{"formula": "W₂Se₃S(0001) surface", "sg": "P6̄m2", "case": "outermost layer Se, subsurface W, Se, Se, W, Se and Se, from the bulk band edges", "xc": "HSE06", "E_vac − E_VBM [eV]": 5.2}
{"formula": "DyZnPO", "sg": "R-3m", "case": "(10-14) surface, ending in ZnO over P, from the bulk band edges", "xc": "r2SCAN", "remark": "4f levels left out", "E_vac − E_VBM [eV]": 4.3}
{"formula": "C₁₄H₁₆CdN₂O₆S(100) surface", "sg": "C2/c", "case": "outermost layer 2 H, subsurface C₂H, H and H, from the bulk band edges", "xc": "HSE06", "E_vac − E_VBM [eV]": 5.6}
{"formula": "half-Heusler YNiBi(100) surface", "case": "outermost layer YBi, subsurface Ni, from the bulk band edges", "xc": "HSE06", "E_vac − E_VBM [eV]": 3.3}